Calculated properties

Task: estimate the PBEsol + dilute-defect thermodynamics result for Al2 Lu1 in #227 (Lu-rich by 0.2 at.%) (remark: the same calculation in r2SCAN missed its lab check on diffusion in compounds; a lower path may exist).
Answer: E$_a$ = E$_f$ + E$_m$ for diffusion by the Lu interstitial mechanism at 300 °C, effective value 4.85 eV